compound; case; method; remark; result
lanthanum dihydride (111) [Fm-3m]/titanium trialuminide (101) [I4/mmm]; -; r²SCAN+rVV10; -; "work of separation 2.10 J/m²; shortest distance across 1.88 Å; contact potential -1.88 eV"
InxGa1−xSb (x = 0.375)/InxAl1−xSb (x = 0.25) (substrate: In0.25Al0.75Sb(110)); -; HSE06+SOC; -; "electron barrier from the first layer into the second 0.790 eV; hole barrier from the first layer into the second 0.353 eV; theoretical first layer's gap 0.271 eV; theoretical second layer's gap 1.415 eV"
Ni(111) on Li3PO4(110) (lithiophosphate structure); -; r²SCAN+rVV10; -; spacing 2.36 Å
nickel antimonide–In2AsP (110) interface; -; r2SCAN; -; interface energy 0.71 J/m²
crystalline Hf3Nb on amorphous Al2O3 with 7 O/nm² between them; -; r²SCAN with HSE06 band edges; "a learned potential made the glass; doubtful"; hole barrier 4.805 eV
Pd2Ge–gallium nitride (0001) interface; -; r²SCAN with HSE06 band edges; this method failed its lab check; "electron barrier 1.34 eV; hole barrier 1.81 eV"
Zr6FeAl2 on GaN(000-1); -; r²SCAN with HSE06 band edges; this method failed its lab check; "electron barrier 0.54 eV; hole barrier 2.61 eV"
titanium (10-10)–monolayer WSSe (Se side down) interface; -; r²SCAN+rVV10; -; "unrelaxed work of separation 1.534 J/m²; spacing 2.138 Å; work function of the contact 3.966 eV; change of vacuum level on adding the sheet 0.869 eV"
Pm-3m FeCo(110) on Pnma BaH2(100); -; r²SCAN+rVV10; this method failed a lab check: work of separation; work of separation 1.82 J/m²
TiIr–4H-SiC (0001) interface; -; r2SCAN; -; interface energy 1.48 J/m²
tungsten disulfide (0001) [P63/mmc] with an YPd3 (111) [Pm-3m] overlayer; -; r²SCAN+rVV10 with HSE06 band edges; this method failed a lab check: a barrier's change between two metals on one substrate; "electron barrier 0.53 eV; hole barrier 0.98 eV"
iron–Ga2AsP (110) interface; -; r²SCAN with HSE06 band edges; "this method failed a lab check: a barrier's change between two contacts on one III–V crystal; this method failed a lab check: a barrier's change between two nitrides or other such compounds on Si or Ge"; "electron barrier 1.03 eV; hole barrier 0.78 eV"
crystalline NbTc gate on a-HfO2; -; r²SCAN with HSE06 band edges; "a learned potential made the glass; doubtful"; hole barrier 3.973 eV
strontium peroxide (001) [I4/mmm] with a boron arsenide (110) [F-43m] overlayer; -; r²SCAN+rVV10 with HSE06 band edges; -; "valence offset (film less substrate) 0.73 eV; conduction offset (film less substrate) -2.22 eV"
hafnium disulfide/titanium nitride bromide van der Waals heterostructure; -; r²SCAN+rVV10; -; "binding energy 11.97 meV/Å²; spacing 3.399 Å; interface dipole 0.05 eV"
rhodium silicide–gallium phosphide (110) interface; -; r2SCAN; -; interface energy 1.16 J/m²
hafnium monosilicide–silicon (111) interface, with H segregated at the interface; -; r²SCAN with HSE06 band edges; this method failed its lab check; "electron barrier 0.15 eV; hole barrier 0.97 eV"
cadmium sulfide (100) [F-43m] with a cadmium tin phosphide (100) [I-42d] overlayer, lattice match 2; -; r²SCAN+rVV10 with HSE06 band edges; not checked against measurements; "valence offset (film less substrate) 1.31 eV; conduction offset (film less substrate) 0.40 eV"
AlInAs2 (100) [P-4m2] [zincblende (110)]/indium phosphide (110) [F-43m]; -; r²SCAN+rVV10; -; "work of separation 1.82 J/m²; shortest distance across 2.37 Å; interface dipole 0.09 eV"
I-42d CaGeN2(001) on Cm InGa3N4(010) [wurtzite (11-20)]; -; r²SCAN+rVV10; -; "work of separation 3.06 J/m²; shortest distance across 1.89 Å; interface dipole -1.85 eV"
WTe2 on HfSeS; -; HSE06 with r²SCAN's spin-orbit shift; unreliable, as it has next to no gap; "theoretical lower sheet's gap 1.411 eV; theoretical upper sheet's gap 1.139 eV"
copper (001)–Zr-terminated strontium zirconate (010) interface; -; r²SCAN+rVV10 with HSE06 band edges; -; electron barrier 1.81 eV
Bi in place of Sb at the interface of InAs on GaSb(001); 1.33×10¹⁴ per cm²; r2SCAN; -; "energy relative to the main interface site (in place of Sb, in the interior of GaSb) 0.00 eV; energy relative to the main interface site (in place of Sb, in the seventh atomic layer of GaSb) 0.00 eV; energy relative to the main interface site (in place of Sb, in the third atomic layer of GaSb) 0.00 eV; energy relative to the main interface site (in place of Sb, in the first atomic layer of GaSb) 0.01 eV"
interfacial Bi occupying an Ge-or-Si site in the PtSi(110)/Si0.5Ge0.5(111) contact; 2D concentration of 1.25×10¹⁴ atoms per cm²; r2SCAN; "the reference site may not be converged; a lone dopant may differ; an idealized interface; this method failed its lab check"; "segregation energy (from the interior of Si0.5Ge0.5) -1.08 eV; segregation energy (from the interior of PtSi) -2.02 eV; partition energy (inside PtSi less inside Si0.5Ge0.5) 0.94 eV"